Computed values

r2SCAN + a Boltzmann size-effect model predicts that LiPt (P-6m2, no. 187) (J ∥ [0001] on (11-20), single crystal, Fuchs-Sondheimer-type diffuse surfaces with p = 0) (remark: not checked against measurements; its bulk resistivity comes from a calculation that missed its lab check) has a 295 K resistivity of a 5 nm-thick film of 50.3 μΩ-cm, a 295 K resistivity of a 10 nm-thick film of 32.2 μΩ-cm and a 295 K resistivity of a 20 nm-thick film of 22.1 μΩ-cm.
ωB97M-V//ωB97X-D3(BJ) predicts that the oxo-transfer reaction CrO2Cl2 + CO → CrOCl2 + CO2 in the gas phase (remark: spin-contaminated) has a singlet-path transmission coefficient κ (Eckart tunneling, highest TS, 100 °C) of 1.3, a singlet-path transmission coefficient κ (Eckart tunneling, highest TS, 200 °C) of 1.2, a singlet-path transmission coefficient κ (Eckart tunneling, highest TS, 300 °C) of 1.1 and a singlet-path transmission coefficient κ (Eckart tunneling, highest TS, 400 °C) of 1.1.
transition-state theory on optB88-vdW//r2SCAN+rVV10 gives the reaction Ru(PhEt)(Et-chd·H)* + H2 → RuH(PhEt)* + Et-chd·H2 on amorphous SiO2 with 4.1 OH per nm², carrying the product of O-H* + Ru(PhEt)(Et-chd) → O-Ru(PhEt)(Et-chd·H)* (1.45 nm² cell, gas at 10 Pa) (remark: not checked against measurements; one patch of a glass that a learned potential made; the precursor's own reaction is doubtful; the slab has a lower form) an Ea for desorption of the gaseous product (Arrhenius, 250 °C) of 0.79 eV and a log10 of the desorption rate constant of the gaseous product in s⁻¹ at 250 °C of 9.8.
PBEsol gives a single Ti adatom at an A step (with a square microfacet) of Ru(0001) an energy change on moving from the terrace to the foot of the step of -1.010 eV.